AsOsPSi(100) slab (Pnma, #62)
functional: r²SCAN
surface energy γ: 1.5 J/m^2

BCaPd6Y(111) slab (F-43m, #216)
functional: r²SCAN
surface energy γ: 1.4 J/m^2

InLa4RbTe4(001) slab (C2/m, #12)
functional: r2SCAN+rVV10
surface energy γ: 0.5 J/m^2

Zr2Si (I4/mcm), (321) surface
functional: r²SCAN
surface energy γ: 2.2 J/m^2

GaGe7NbTi3(100) slab (C2, #5)
functional: r²SCAN
surface energy γ: 1.5 J/m^2

Ga5In7Sn3Zr5(051) slab (F222, #22)
functional: LDA
surface energy γ: 1.2 J/m^2

GdHfLa2NO5(010) slab (Cmc2_1, #36)
functional: r²SCAN
surface energy γ: 1.1 J/m^2

perovskite CaMoO3(121) slab
functional: r²SCAN
surface energy γ: 1.5 J/m^2

MoN2Ta(10-11) slab (P3m1, #156)
functional: r²SCAN
surface energy γ: 2.7 J/m^2

La4O13Si4(10-4) slab (P2_1, #4)
functional: r²SCAN
surface energy γ: 1.0 J/m^2

IrPTi(111) slab (F-43m, #216)
functional: r²SCAN
remark: may be polar
surface energy γ: 1.9 J/m^2

KNb2O4(010) slab (Pmmn, #59)
functional: PBEsol
surface energy γ: 0.5 J/m^2

Cs2Te2 (Pbam), (031) surface
functional: r2SCAN+rVV10
surface energy γ: 0.3 J/m^2

ScAlGe3O9 (P-1), (2-41) surface
functional: r²SCAN
surface energy γ: 1.3 J/m^2

BaPdSi(100) slab (P2_13, #198)
functional: r²SCAN
surface energy γ: 1.0 J/m^2

Ag23HgO32P7Pb(1-11) slab (P1, #1)
functional: r²SCAN
surface energy γ: 0.5 J/m^2